native copper oxide modeled as Cu2O(100) with 5.6 bridging OH nm⁻², reaction [C2H5O]* + HfCl4 → Cl* + [C2H5O]HfCl3 at a full inhibitor layer of ethanol (bound by EtOH + OH* → C2H5O* + H2O; 5.6 per nm²), in-plane cell area 1.43 nm² / r²SCAN+rVV10 (remark: not checked against measurements; other bonds change too; the separated products may be too high) / reaction energy from the separated reactants to the separated products: -0.53 eV
reaction H2* + O* → OH* + H* on Si-terminated tetragonal MoSi2(112) / optB88-vdW//rev-vdW-DF2 (remark: not checked against measurements) / reaction energy at infinite separation of the adsorbed species: -0.84 eV
SiH2F2* dissociation into SiHF2* and H* on the Si-terminated C49-TiSi2(021) surface (a < c < b) / r²SCAN+rVV10//rev-vdW-DF2 (remark: not checked against measurements) / reaction energy at infinite separation of the adsorbed species: -1.06 eV
the reaction Pt(CH3)2* → Pt(CH3)* + CH3* on Si-terminated PtSi(011) (axes b < a < c) / r²SCAN+rVV10//rev-vdW-DF2 (remark: this method puts whole depositions too far uphill; a pose with a barely broken bond is lower) / reaction energy at infinite separation of the adsorbed species: -0.98 eV
clean W(110), reaction Mo(NtBu)2(NMe2)2 → Mo(NtBu)2(NMe2)* + NMe2* (Mo(NtBu)2(NMe2)2 = bis(tert-butylimido)bis(dimethylamido)molybdenum) at a full inhibitor layer of 3-hexyne (bound by hexyne → C6H9* + ½ H2; 3.4 per nm²), in-plane cell area 1.48 nm² / r²SCAN+rVV10 (remark: not checked against measurements; a product has no bond to the surface, and might desorb) / reaction energy to the adsorbed products, relative to the separated reactants: 2.31 eV
SiH2F2* dissociation to SiH2F* + F* at the (110) surface of molybdenum / r²SCAN+rVV10//rev-vdW-DF2 (remark: not checked against measurements) / reaction energy at infinite separation of the adsorbed species: 0.00 eV
Si(100)-(2×1), with one Cl on each dimer atom, etch step (*Si)SiCl3 + *Si-Cl → *Si-*Si + SiCl4(g) (SiCl4 leaving, with a neighbour's Cl; once the site has reacted with 2 Cl2), 1.18 nm² cell / HSE06-D3(BJ)//r²SCAN+rVV10 (remark: r2SCAN+rVV10 missed its lab check on desorption; includes the strain of a crowded layer) / ΔE_rxn (to separated products): -0.23 eV
reaction Rh(cod)(Cp)* → Rh(cyclo[CCH2CH2CHCHCH2CH2CH])(Cp)* + H* on Rh(211), cod: 1,5-cyclooctadiene / optB88-vdW//rev-vdW-DF2 (remark: this method puts whole depositions too far uphill) / reaction energy at infinite separation of the adsorbed species: -1.51 eV
decomposition of surface-bound RuH2(PF3)3 to RuH(PF3)3* and H* on Ru/Si-terminated CsCl-type RuSi (110) / r²SCAN+rVV10//rev-vdW-DF2 (remark: this method puts whole depositions too far uphill) / reaction energy at infinite separation of the adsorbed species: -0.41 eV
otherwise pristine GaAs(001)-(2×4)β2, reaction PH2* → PH* + H* (decomposition of an adsorbed fragment; the group's H moves to a surface As atom that is three or more bonds from its site, and its P atom bonds to a surface Ga atom that is two bonds from its site) at a threefold atom at the trench's edge and the dimer atom that it bears (Ga-PH2 and As-H), in-plane supercell area 2.55 nm² / r²SCAN+rVV10 (remark: not checked against measurements) / reaction energy: 0.81 eV
Si3N4 in the amorphous state, reaction Si-N + H2 → Si-H + H-N of one molecule with one Si-N bond, bond selected as typical, Si–N distance 1.74 Å, first shell of 4 N for the attacked Si and 3 Si for the leaving N, Si–N–Si angles involving the bond 109°, 130° / rev-vdW-DF2 on r²SCAN+rVV10 geometries (remark: the same calculation in r2SCAN+rVV10 missed its lab check on reaction energies; a learned potential made the glass; the attacked bond doesn't fully break) / reaction energy ΔE referenced to the isolated molecule and the bare glass, negative if favorable: 1.46 eV
CH2_ad → CH_ad + H_ad on Al-terminated γ-TiAl (110) / RPBE//rev-vdW-DF2 (remark: not checked against measurements) / reaction energy at infinite separation of the adsorbed species: -0.29 eV
the reaction CH2NH2* → CH2* + NH2* on Si-terminated TiSi(210) (axes b < c < a) / optB88-vdW//rev-vdW-DF2 (remark: not checked against measurements) / reaction energy at infinite separation of the adsorbed species: -0.61 eV
organosilicate glass (SiCOH) with two methyl groups to three Si (modelled as Si27C18O45H54), reaction Si-O + CH3OH → Si-OCH3 + H-O of one molecule with one Si-O bond, at one 1.62 Å bond picked as typical, with the attacked Si bonded to 4 O, and the leaving O to 2 Si at an angle of 145° to the bond / r²SCAN on r²SCAN+rVV10 geometries (remark: the same calculation in r2SCAN+rVV10 missed its lab check on reaction energies; the glass is a bond-switching model) / reaction energy ΔE referenced to the isolated molecule and the bare glass, negative if favorable: 0.38 eV
the reaction SiF3I* → SiF2I* + F* on Co/Si-terminated CoSi(100) / rev-vdW-DF2 (remark: not checked against measurements) / reaction energy at infinite separation of the adsorbed species: -0.95 eV
AlCl2* dissociation to AlCl* + Cl* at the (111) surface of iridium / RPBE//rev-vdW-DF2 (remark: this method puts whole depositions too far uphill) / reaction energy at infinite separation of the adsorbed species: 0.18 eV
clean Ru(0001), reaction HfCl4 → HfCl3* + Cl* at a full inhibitor layer of methanethiol (bound by MeSH → CH3S* + ½ H2; 6.3 per nm²), less one molecule per cell,, in-plane cell area 1.57 nm² / rev-vdW-DF2//r²SCAN+rVV10 (remark: not checked against measurements; the inhibitors move aside, over an unknown barrier) / reaction energy to the adsorbed products, relative to the separated reactants: -1.40 eV
reaction Mo((CH3)3CN)2(N(CH3)2)2(NH)* → Mo((CH3)3CN)2(HN(CH3)2)(N(CH3)2)N* on Mo/N-terminated β-Mo2N(001) / rev-vdW-DF2 (remark: this method puts whole depositions too far uphill) / reaction energy at infinite separation of the adsorbed species: 0.07 eV
reaction Ta((CH3)3CN)(N(CH3)2)2N* → Ta((CH3)3CN)(N(CH3)2)2* + N* on N-terminated ε-TaN(10-11) / rev-vdW-DF2 (remark: this method puts whole depositions too far uphill) / reaction energy at infinite separation of the adsorbed species: -0.24 eV
the reaction CHCHCHCCH* → CHCHCHC* + CH* on Ni/Si-terminated NiSi(010) (axes b < a < c) / RPBE//rev-vdW-DF2 (remark: not checked against measurements; the surface itself rearranges) / reaction energy at infinite separation of the adsorbed species: -0.29 eV
bare TiN(100), reaction [C6H6N]* + HfCl4 → Cl* + [C6H6N]HfCl3 at a full inhibitor layer of aniline (bound by aniline → C6H6N* + ½ H2; 4.5 per nm²), 1.78 nm² cell / rev-vdW-DF2//r²SCAN+rVV10 (remark: not checked against measurements; other bonds change too) / reaction energy from the separated reactants to the separated products: 1.25 eV
formation of cyclo[CH2CH2CH2CHCH]* and H* from cyclo[CH2CH2CH2CH2CH]* on the IrAl(110) facet with Al/Ir termination / rev-vdW-DF2 (remark: not checked against measurements) / reaction energy at infinite separation of the adsorbed species: -0.78 eV
the reaction CH3Cl* → CH3* + Cl* on Si-terminated HfSi(210) (axes b < c < a) / RPBE//rev-vdW-DF2 (remark: not checked against measurements) / reaction energy at infinite separation of the adsorbed species: -1.10 eV
CCHCHCHCO* dissociation to CCHCHCHC* + O* at the (111) surface of nickel / optB88-vdW//rev-vdW-DF2 (remark: not checked against measurements) / reaction energy at infinite separation of the adsorbed species: -0.76 eV